First-principles data

GGA-PBEsol run on InAlCdO4 in R3m, rhombohedral finished: density = 6.148 g/cm³, mean distance to the nearest neighbour = 1.997 Å, lattice constant a = 3.321 Å, lattice constant c = 27.00 Å, mean distance from the Cd site to its 4 nearest neighbours = 2.155 Å
GGA-PBEsol run on PbSiC2 in R3m, rhombohedral finished: density = 7.710 g/cm³, mean distance to the nearest neighbour = 1.970 Å, lattice constant a = 3.388 Å, lattice constant c = 16.86 Å, mean distance from the Pb site to its 4 nearest neighbours = 2.203 Å
GGA-PBE run on rocksalt aluminium nitride finished: density = 4.015 g/cm³, mean distance to the nearest neighbour = 2.039 Å, lattice constant a = 4.078 Å, mean distance from the N site to its 6 nearest neighbours = 2.039 Å [measured: a = 4.045 Å (rock-salt (B1), X-ray powder diffraction); AlN (P63mc): density = 3.23 g/cm³ (typical polycrystalline ceramic)]
GGA-PBE run on ZrPt2CoSi4 in Pm, monoclinic finished: density = 8.988 g/cm³, mean distance to the nearest neighbour = 2.402 Å, lattice constant a = 6.075 Å, lattice constant b = 3.203 Å, lattice constant c = 6.358 Å, β of the conventional cell = 102.9 °
rev-vdW-DF2 run on MoVSe4 in P-6m2 finished: density = 6.319 g/cm³, mean distance to the nearest neighbour = 2.516 Å, lattice constant a = 3.311 Å, lattice constant c = 12.81 Å, mean distance from the Se site to its 3 nearest neighbours = 2.516 Å
GGA-PBEsol run on HfZr2CN2 in P-3m1 finished: density = 9.252 g/cm³, mean distance to the nearest neighbour = 2.259 Å, lattice constant a = 3.239 Å, lattice constant c = 7.922 Å, mean distance from the Zr site to its 6 nearest neighbours = 2.316 Å
GGA-PBE run on MnGa in P2_13, cubic finished: density = 7.306 g/cm³, mean distance to the nearest neighbour = 2.549 Å, lattice constant a = 4.839 Å, mean distance from the Ga site to its 13 nearest neighbours = 2.778 Å
GGA-PBEsol run on Pt2Ti2GeSi3 in Pm, monoclinic finished: density = 8.804 g/cm³, mean distance to the nearest neighbour = 2.497 Å, lattice constant a = 6.033 Å, lattice constant b = 3.039 Å, lattice constant c = 6.613 Å, β of the conventional cell = 90.36 °
GGA-PBE run on TaSiCSn in P3m1, trigonal finished: density = 8.646 g/cm³, mean distance to the nearest neighbour = 2.271 Å, lattice constant a = 3.095 Å, lattice constant c = 15.74 Å, mean distance from the Ta site to its first shell of neighbours = 2.995 Å
GGA-PBE run on Pd2Pt3 in R-3m, rhombohedral finished: density = 17.16 g/cm³, mean distance to the nearest neighbour = 2.788 Å, lattice constant a = 2.788 Å, lattice constant c = 34.41 Å, mean distance from the Pt site to its 12 nearest neighbours = 2.797 Å
GGA-PBEsol run on CrNbS4 in Cmmm, spins alternating (010) planes finished: density = 4.135 g/cm³, mean distance to the nearest neighbour = 2.326 Å
GGA-PBEsol run on PdCoNi6 in R-3m, rhombohedral finished: density = 9.683 g/cm³, mean distance to the nearest neighbour = 2.373 Å, lattice constant a = 3.969 Å, lattice constant c = 19.52 Å, mean distance from the Pd site to its 8 nearest neighbours = 2.479 Å
GGA-PBEsol run on MnHfO3 in R3c, rhombohedral (remark: not the ground state) finished: density = 7.941 g/cm³, mean distance to the nearest neighbour = 2.046 Å, lattice constant a = 5.348 Å, lattice constant c = 14.26 Å, mean distance from the Hf site to its 6 nearest neighbours = 2.081 Å
GGA-PBEsol run on HgSnNAs in R3m, rhombohedral finished: density = 7.957 g/cm³, mean distance to the nearest neighbour = 2.342 Å, lattice constant a = 3.753 Å, lattice constant c = 20.96 Å, mean distance from the Hg site to its first shell of neighbours = 2.268 Å
GGA-PBEsol run on Hf3W5N8 in Pmm2, orthorhombic finished: density = 15.61 g/cm³, mean distance to the nearest neighbour = 2.157 Å, lattice constant a = 2.943 Å, lattice constant b = 11.14 Å, lattice constant c = 5.084 Å, mean distance from the W site to its 6 nearest neighbours = 2.163 Å
GGA-PBEsol run on Ag2GaAlO4 in P-3m1, trigonal finished: density = 6.817 g/cm³, mean distance to the nearest neighbour = 1.992 Å, lattice constant a = 2.934 Å, lattice constant c = 12.30 Å, mean distance from the Ag site to its 2 nearest neighbours = 2.089 Å
r²SCAN run on Mn3PtAs in P-4m2 finished: density = 7.333 g/cm³, mean distance to the nearest neighbour = 2.504 Å, lattice constant a = 4.032 Å, lattice constant c = 6.055 Å, mean distance from the As site to its 6 nearest neighbours = 2.623 Å
GGA-PBE run on Fe4Pd in I4/mmm, tetragonal finished: density = 8.644 g/cm³, mean distance to the nearest neighbour = 2.509 Å, lattice constant a = 2.887 Å, lattice constant c = 15.20 Å, mean distance from the Pd site to its 12 nearest neighbours = 2.729 Å
GGA-PBEsol run on Pb2HfTiO6 in P2_1/c, monoclinic finished: density = 9.508 g/cm³, mean distance to the nearest neighbour = 2.108 Å, lattice constant a = 8.048 Å, lattice constant b = 5.663 Å, lattice constant c = 5.646 Å, β of the conventional cell = 90.23 °
GGA-PBE run on YMnAs2 in P4/nmm, tetragonal finished: density = 6.558 g/cm³, mean distance to the nearest neighbour = 2.651 Å, lattice constant a = 3.860 Å, lattice constant c = 9.982 Å, mean distance from the Mn site to its 8 nearest neighbours = 2.590 Å
GGA-PBEsol run on Sn3Si2C3 in Pm, monoclinic finished: density = 5.518 g/cm³, mean distance to the nearest neighbour = 1.921 Å, lattice constant a = 5.226 Å, lattice constant b = 3.603 Å, lattice constant c = 7.166 Å, β of the conventional cell = 91.02 °
GGA-PBE run on MoSiC2 in P63mc, P3m1 order with 50% unlike pairs finished: density = 5.234 g/cm³, mean distance to the nearest neighbour = 1.940 Å
r²SCAN run on Al3As2Sb in C222, orthorhombic finished: density = 3.909 g/cm³, mean distance to the nearest neighbour = 2.504 Å, lattice constant a = 5.847 Å, lattice constant b = 17.52 Å, lattice constant c = 5.849 Å
GGA-PBE run on β-LiPb in Pm-3m, cubic finished: density = 7.774 g/cm³, mean distance to the nearest neighbour = 3.097 Å, lattice constant a = 3.576 Å, mean distance from the Pb site to its 8 nearest neighbours = 3.097 Å [measured: a = 3.529 Å (CsCl (B2) type, powder, X-ray diffraction)]